{"formula": "the reaction Al(CH3)2Cl* → Al(CH3)Cl* + CH3* on Mo(321)", "xc": "harmonic transition-state theory on r²SCAN+rVV10//rev-vdW-DF2", "remark": "the same calculation in rev-vdW-DF2 missed its lab check on barriers; a lower path, on which other bonds change too, may exist; it probably has a faster way to split; further bonds break past the saddle", "decadic logarithm of the forward rate coefficient in s⁻¹ at 200 °C": 9.8, "decadic logarithm of the forward rate coefficient in s⁻¹ at 300 °C": 10.3, "decadic logarithm of the forward rate coefficient in s⁻¹ at 400 °C": 10.7, "log10 of the backward rate constant in site⁻¹ s⁻¹ at 300 °C and unit coverages": 4.0, "log10 of the reactive uptake coefficient per gas-surface collision at T = 300 °C": 0.0}
{"formula": "CoIn3", "sg": "P42/mnm", "case": "r2SCAN structure", "xc": "r2SCAN", "Fermi velocity averaged over the Fermi surface [×10⁵ m/s]": 4.30}
{"formula": "aminated m-HfO₂(001) slab carrying bridge-bonded NH₂ (3.8 nm⁻²) and bridge-bonded OH (3.8 nm⁻²)", "case": "reaction BuSH → SBu* + H* (by S-H scission; BuSH = butanethiol), 1.06 nm² cell", "xc": "HSE06-D3(BJ)//r²SCAN+rVV10", "remark": "not checked against measurements; the slab has a lower form", "ΔE_rxn (separated reactants → adsorbed products, surface annealed) [eV]": -0.99}
{"formula": "NiF* on the Ni-terminated δ-Ni₂Si(100) surface (axes b < a < c)", "xc": "rev-vdW-DF2", "shortest Ni–Si bond length between adsorbate and surface [Å]": 2.25, "shortest bond from adsorbate Ni to surface Ni [Å]": 2.41, "shortest F–Ni bond length between adsorbate and surface [Å]": 2.02, "Ni–F bond length in the adsorbate [Å]": 1.91}
{"formula": "reaction [Hf(OH)₄(H₂O)₂] + C₆H₆O₂ ⇌ [Hf(C₆H₄O₂)(OH)₂(H₂O)₂] + 2 H₂O in aqueous solution", "case": "ligand, in any protonation state: catecholate", "xc": "LC-ωPBE-D3(BJ)/SMD//B3LYP-D4 with no outer waters", "remark": "not checked against measurements, and ωB97M-V/SMD's mean absolute error on binding constants is 8.1 log units", "log K value for the reaction at 25 °C": 6.1}
{"formula": "a single Ru adatom on Ta(110) with Ga in a quarter of its top layer", "xc": "r²SCAN+rVV10", "remark": "the added element's arrangement is assumed", "closest Ta separation at the energetically most favourable adsorption site [Å]": 2.43, "perpendicular height over the clean surface's highest atom, in the most favorable site [Å]": 1.27, "Bader charge at the most stable site [e]": -0.99, "abs(ms) of the adatom from Hirshfeld partitioning, lowest-energy adsorption site [Bohr magnetons]": 0.00}
{"formula": "bare TiN(100) versus amorphous Al₂O₃ with 7.2 OH per nm²", "case": "initial uptake of MoOCl4 after the inhibitor pyridine (100 Pa; a layer with a one-molecule gap in each cell wherever it stays), precursor at 10 Pa", "xc": "transition-state theory on r²SCAN+rVV10 (no better than guessing on published processes)", "remark": "this method missed its lab check on sticking probabilities; first steps on ideal surfaces, not a film's selectivity; one patch of a glass that a learned potential made; the limits are for a further step that takes 1 s or no time; the slab has a lower form; this approach missed its lab check on selectivity; uptake on TiN(100) may be too high", "lower limit of log10 of the uptake rate on TiN(100) over that on Al₂O₃ at 550 °C": -2.4, "upper bound on log10(r_TiN(100)/r_Al₂O₃) at 550 °C": 0.0}
{"formula": "[Ir(NH₂OH)(H₂O)₅]³⁺ dissolved in water", "case": "octahedral, singlet, ligand bound by 1 amine N, protonated at O on N; ligand, in any protonation state: hydroxylamine", "xc": "B3LYP-D4/C-PCM with no outer waters", "distance from the Ir center to the coordinated amine nitrogen [Å]": 2.040, "shortest Ir–OH2 bond length [Å]": 2.060, "longest Ir–O(H2O) bond [Å]": 2.100}
{"formula": "perovskite polymorph of BiAlO₃", "case": "stress-free, space group R3c, pseudocubic axes a ≤ b ≤ c, single domain at 0 K and fixed strain", "xc": "r²SCAN+rVV10 with PBEsol's Born charges and ε∞", "remark": "not checked against measurements; the cell is polar, so this may be a frozen ferroelectric's response", "relative permittivity εr in the b direction from the D–E chord between ±1 MV/cm": 54.7, "field-induced polarization at 1 MV/cm along the b axis, for the stiffer field polarity [μC/cm²]": 4.29, "energy storage density at 1 MV/cm along b, in the stiffer direction [J/cm³]": 2.04, "induced polarisation along the b axis at 1 MV/cm (softer polarity) [μC/cm²]": 5.21, "stored energy density ∫E dP from 0 to 1 MV/cm along b, on the softer side of the P–E curve [J/cm³]": 2.75}
{"formula": "gaseous tetraethoxysilane (Si(OEt)4)", "case": "C atom (bonded to 3 H and C; one of 4 alike), isolated molecule", "xc": "PBEsol ΔSCF on r²SCAN+rVV10 geometries", "carbon 1s ionisation energy referred to the vacuum level and calibrated against one measured line [eV]": 290.44, "C 1s binding energy shift relative to C bonded to 4 H in gas-phase CH₄ [eV]": -0.40}
{"formula": "amorphous In-Ga-Zn oxide (In:Ga:Zn = 1:4:1)", "case": "O atom (of a hydroxyl; neighbours Ga at 2.01 Å (which has 5 O), Ga at 2.12 Å (6 O), In at 2.26 Å (5 O); H at 0.989 Å; 0.99 Å from the defect) at interstitial H (charge +1; as a hydroxyl; nearest metals Ga at 2.4 Å, Ga at 2.5 Å, Ga at 2.6 Å, Ga at 2.6 Å and In at 2.7 Å)", "xc": "r2SCAN", "remark": "such values missed their lab check; a learned potential made the glass", "¹⁷O quadrupolar coupling constant C_Q [MHz]": -4.07, "quadrupolar asymmetry parameter ηQ": 0.83}
{"formula": "the gas-phase reaction LuF3 → LuF2 + F", "xc": "a collision-limit estimate on r²SCAN-D4//PBE0-D3(BJ)", "remark": "not checked against measurements", "log10 of an upper bound on the high-pressure rate constant in s⁻¹ at 200 °C": -51.6, "log10 of an upper bound on the high-pressure rate constant in s⁻¹ at 300 °C": -39.7, "log10 of an upper bound on the high-pressure rate constant in s⁻¹ at 400 °C": -31.3}